[TASK] 3R-GaSe: calculated TASK lowest direct band gap minus fundamental band gap = 0.05 eV
[r2SCAN+U] NaV(HAsO4)(AsO4) in Pc: formation energy = -1.68 eV/atom
[DFT (r2SCAN)] Al in Fm-3m: hyperbolic window width ΔE = 0.00 eV, CIELAB chroma C*ab = 1, CIELAB lightness = 95.4, CIELAB a* = -1, colour coordinate b* = -1, minimum plasma frequency over polarization directions = 12.37 eV
[r2SCAN+rVV10] TaRu2 in No. 139: V/N = 14.9 Å3/atom
[DFT (r2SCAN)] MgCr2Nb2S8 in No. 44: 1/α at 30.4 nm (TDDFT) = 29.1 nm, 1/α at 58.4 nm (TDDFT) = 12.0 nm, TD-DFT reflectivity R at λ = 30.4 nm = 0.41 %, TD-DFT reflectivity R at λ = 58.4 nm = 17.4 %
[DFT (r2SCAN)] Ca2NiIrI in No. 187: formation energy = -0.83 eV/atom
[DFT (r2SCAN)] LaNi2Si in No. 166: formation energy = -0.66 eV/atom
[hybrid DFT (HSE06)] Ca4Nb2O9 in P21/c: V/N = 12.8 Å3/atom
[r2SCAN, for the best-conducting or the mean polarisation] Ti2SiN in P63/mmc (remark: above a zero of ε1 at 1.80 eV that is too damped to count): energy ħω_pl of the lowest plasma resonance (highest-conductivity or mean polarisation) = 16.32 eV
[r2SCANh] In4AsP3 in No. 38: εs = 12.5
[r2SCAN+rVV10] GaPSe2S2(001) slab in No. 16: surface formation energy = 0.12 J m⁻²
[DD-r2SCANH with spin-orbit coupling] MgIn2SnAs4 in I-42m: calculated energy band gap = 0.93 eV